First-principles data

- Al₃Ti (AuCu3 prototype, titanium richness 1): PBE surface energies in the Wulff construction share of {100} facets 5.13 %
- AuIn₂ (C₁) system at a degree of In richness of 1: Quantum ESPRESSO (PBE, unrelaxed) share of {100} facets 31.1 %, share of the leading facets 59.4 %, mean work function 4.04 eV
- Pd3Au (L12) at Au richness 1: our DFT code (PBE, five facets) share of {100} facets 18.5 %, share of the leading facets 81.5 %, spread of the work function 10 meV, mean surface stress 0.417 N/m
- Cu₃Au (AuCu3 prototype, gold richness 1): VASP (PBEsol) share of {100} facets 41.6 %, share of the leading facets 41.6 %, spread of the work function 37 meV, mean surface stress -0.916 N/m
- ScAg (B₂) system at a degree of Ag richness of 0.02: PBE surface energies in the Wulff construction share of {100} facets 9.77 %
- AuAl₂ (C₁) system at a degree of Al richness of 0.9: PBE surface energies in the Wulff construction share of {100} facets 1.16 %